| compound | symmetry | functional | result |
|---|---|---|---|
| YCo | Pnma | DFT-r2SCAN | average Bader volume of Y 17.8 Å3; average Bader volume of Co 24.2 Å3 |
| Hf3NiIr2Ga2Al | Amm2 | DFT-r2SCAN | average Bader volume of Hf 13.1 Å3; average Bader volume of Ni 18.1 Å3; average Bader volume of Ir 24.8 Å3; average Bader volume of Ga 15.6 Å3; average Bader volume of Al 8.5 Å3 |
| CaTl2CsCl5 | No. 71 | r2SCAN+rVV10 | average Bader volume of Cs 40.3 Å3; average Bader volume of Tl 33.0 Å3; average Bader volume of Ca 12.4 Å3; average Bader volume of Cl 33.6 Å3 |
| Na2CaP2S6·8H2O | No. 15 | r2SCAN+rVV10 | average Bader volume of Na 9.1 Å3; average Bader volume of Ca 11.7 Å3; average Bader volume of H 2.2 Å3; average Bader volume of P 11.0 Å3; average Bader volume of O 17.8 Å3; average Bader volume of S 31.8 Å3 |
| Co8V | No. 139 | DFT-r2SCAN | average Bader volume of V 9.4 Å3; average Bader volume of Co 11.2 Å3 |
| GaCo2Ge2 | No. 15 | DFT-r2SCAN | average Bader volume of Co 12.4 Å3; average Bader volume of Ga 14.1 Å3; average Bader volume of Ge 16.2 Å3 |
| BiDyTl2Se4 | No. 10 | r2SCAN+rVV10 | average Bader volume of Tl 30.5 Å3; average Bader volume of Dy 16.8 Å3; average Bader volume of Bi 23.6 Å3; average Bader volume of Se 32.7 Å3 |
| In4Mg7Sr3 | No. 12 | DFT-r2SCAN | average Bader volume of Sr 22.1 Å3; average Bader volume of Mg 14.0 Å3; average Bader volume of In 56.3 Å3 |
| GaCa2SbP | No. 11 | r2SCAN+rVV10 | average Bader volume of Ca 15.1 Å3; average Bader volume of Ga 23.5 Å3; average Bader volume of Sb 45.5 Å3; average Bader volume of P 33.9 Å3 |
| Ba2PtSn2 | C2/m | DFT-r2SCAN | average Bader volume of Ba 30.1 Å3; average Bader volume of Pt 31.1 Å3; average Bader volume of Sn 35.4 Å3 |
| SnZn2Rh4Zr | No. 123 | DFT-r2SCAN | average Bader volume of Zr 12.2 Å3; average Bader volume of Rh 17.7 Å3; average Bader volume of Zn 11.6 Å3; average Bader volume of Sn 14.9 Å3 |
| KZn2Cl5 | P21/m | r2SCAN+rVV10 | average Bader volume of K 21.4 Å3; average Bader volume of Zn 12.4 Å3; average Bader volume of Cl 32.9 Å3 |
| C13H20Br2O5 | No. 1 | r2SCAN+rVV10 | average Bader volume of C 7.4 Å3; average Bader volume of H 6.2 Å3; average Bader volume of O 14.4 Å3; average Bader volume of Br 37.2 Å3 |
| Cu5Pd2Si | No. 55 | DFT-r2SCAN | average Bader volume of Pd 15.7 Å3; average Bader volume of Cu 11.4 Å3; average Bader volume of Si 11.4 Å3 |
| FeEuNaH6 | No. 216 | DFT-r2SCAN | average Bader volume of Na 8.6 Å3; average Bader volume of Eu 18.5 Å3; average Bader volume of Fe 10.8 Å3; average Bader volume of H 8.6 Å3 |
| Ga2Co3Ho | No. 191 | DFT-r2SCAN | average Bader volume of Ho 15.7 Å3; average Bader volume of Co 14.0 Å3; average Bader volume of Ga 15.1 Å3 |